[r²SCAN] Bi4Sn2Cu2Sr in P1: net magnetization = 0.0 μB/atom
[r2SCAN+rVV10] MgSi2Se5 in P-1: net magnetization = 0.0 μB/atom